Computed values

| Crystal | Functional | Remark | Ru-C distance in the transition state (breaking bond) [Å] | C-H distance in the transition state (forming bond) [Å] | Magnitude of the transition state's imaginary frequency (rigid slab) [cm-1] | Net Bader charge on the adsorbate in the transition state [e] | Zero-point correction to the forward barrier [eV] |
|---|---|---|---|---|---|---|---|
| reaction Ru(Cp)* + H* → Ru* + CpH* on Ru(10-15) | rev-vdW-DF2 | the saddle is only one stage's, and another may be higher; the barrier may be far too high, as the path may not begin at the reactant's lowest pose; DFT didn't follow the whole path | 2.14 | 1.38 | 591 | -0.19 | -0.05 |